DFT results

With rev-vdW-DF2, we obtain for SrLi4P2 (space group Cmmm) a formation enthalpy of -0.65 eV/atom.
With HSE06 hybrid DFT, we obtain for tetragonal Ta4RhFe3 (space group P4/mmm, no. 123) a formation enthalpy of -0.08 eV/atom.
Calculations on tetragonal Pb4MnSe2Te3 (space group I4mm, no. 107) with r2SCAN+rVV10 (remark: not the ground state) yield a formation enthalpy of -0.53 eV/atom.
Calculations on cubic CaZn (space group Pm-3m, no. 221) with DFT-LDA yield a formation enthalpy of -0.24 eV/atom.
With RPA@r2SCAN, we obtain for hexagonal HfAuB4 (space group P6/mmm, no. 191) a formation enthalpy of -0.06 eV/atom.
Calculations on rhombohedral Cr2InC (space group R3m, no. 160) with RPA@PBEsol (remark: doubtful: it includes the strain energy of another functional's geometry) yield a formation enthalpy of 0.00 eV/atom.
With rev-vdW-DF2, we obtain for Sc2S2Te (space group Immm) a formation enthalpy of -1.86 eV/atom.
Calculations on Co6PtNi (space group Pmm2) with r2SCAN meta-GGA yield a formation enthalpy of -0.04 eV/atom.